Calculated properties

Crystal, Symmetry, Case, Method, Remark, Result
hafnium(IV) oxide (HfO2), -, 2D sheet, PBEsol+SOC, -, ionization potential 6.71 eV
Sc3GaSi, "Pm-3m, no. 221", -, PBE, -, atomic volume 24.5 Å3/atom
body-centered cubic columbium, -, ε_biax = +2% in the (001) plane, PBEsol, -, electronic density of states near the Fermi level (within about 0.2 eV) 1.504 states/eV per atom; Fermi velocity averaged over the Fermi surface 5.499 10⁵ m/s; direction-averaged in-plane stress σip (positive for tension) 4.375 GPa
LuFe6Ge3Si3, "P-6m2, no. 187", uniaxial [0001] strain of +0.8%, SevenNet-l3i5 (machine-learned potential), -, atomic volume 13.2 Å3/atom
ordered Sn0.3Si0.7, "I-4m2, no. 119", -, LDA, -, electronic density of states near the Fermi level (within about 0.2 eV) 0.140 states/eV per atom
KMgP, "P4/nmm, no. 129", -, PBEsol, without LO-TO splitting, top zone-centre optical mode 342 1/cm
Ru2PtNi, "P2/m, no. 10", at a pressure of 3 GPa, PET-OMAD-S (machine-learned potential), -, atomic volume 13.0 Å3/atom
K4ZnP2, "R-3m, no. 166", -, PET-OMat-S (machine-learned potential), -, formation enthalpy -0.42 eV per atom
Pd5CoSi2Ge, "Pm, no. 6", -, PBEsol, -, computed E_gap 0.00 eV
GaAl2As3, "Cm, no. 8", "44% unlike-species pairs, Cm ordering", PBEsol, -, atomic volume 23.0 Å3/atom
ordered CdS0.5Se0.5, "R-3m, no. 166", -, PBE, -, atomic volume 22.4 Å3/atom
Pd2AuBi, "Fm-3m, no. 225", -, PET-OMAD-S (machine-learned potential), -, formation enthalpy -0.21 eV per atom
YB6, Pm-3m, -, r²SCAN, -, atomic volume 9.8 Å3/atom
Pb2Zn3P2O2, I4/mmm, "-3.6% uniaxial strain along [100], other dimensions held", PET-OMat-S+D3(BJ) (machine-learned potential), -, energy relative to the unstrained structure 11.27 meV per atom; applied uniaxial stress (σ > 0 for tension) -6.323 GPa
CaCdHg6S8, "P-42m, no. 111", -, SevenNet-0 (machine-learned potential), -, atomic volume 27.6 Å3/atom
Ti6AlSiC4, "P-6m2, no. 187", uniaxial [1-100] strain of +2%, PBE, -, electronic density of states near the Fermi level (within about 0.4 eV) 0.324 states/eV per atom; energy relative to the unstrained structure 4.700 meV per atom; applied uniaxial stress (σ > 0 for tension) 6.183 GPa
Al2CS, "R-3m, no. 166", -, PBE, -, electronic density of states near the Fermi level (within about 0.2 eV) 0.036 states/eV per atom
MoSSe, "P3m1, no. 156", ε_biax = -0.75% in the (0001) plane, PBE+D3(BJ), -, electron effective mass m* 0.54 m_e
ordered Mg0.2Zn0.8O, "C2/m, no. 12", +2.25% axial strain along [001] at fixed cross-section, PET-OMAD-S (machine-learned potential), -, energy relative to the unstrained structure 4.350 meV per atom; applied uniaxial stress (σ > 0 for tension) 6.352 GPa
Mg5ZnO6, "Amm2, no. 38", -, PBE, -, computed minimum vertical band gap 3.055 eV
Al2SeS, -, "sheet, on the lattice of Ga2SeS", HSEsol, -, electron affinity 3.86 eV
Mg4MnO5, "R-3m, no. 166", uniaxial [0001] strain of +0.8%, PBE, -, maximum local spin moment 4.435 μ_B; energy relative to the unstrained structure 0.529 meV per atom; applied uniaxial stress (σ > 0 for tension) 2.361 GPa
Lu3Mn3Ga2Si, "P-6, no. 174", ε_biax = -2% in the (0001) plane, PBEsol, -, magnetic moment 0.84 μ_B/atom
ordered CuInS0.5Se1.5, "C2, no. 5", -, r²SCAN, doubtful: it includes the strain energy of another functional's geometry, formation enthalpy -0.57 eV per atom